Calculated properties

orthorhombic CuNi3Co4 (Pmmm), +3% uniaxial strain along [010] | DFT-PBEsol | net moment: 1.07 μB per atom
PbFCl-type SrFBr | MACE-MPA-0 (machine-learned potential) (remark: doubtful: it relaxed to a cell whose proportions differ from the given one's by over 8%) | volume: 23.5 Å³ per atom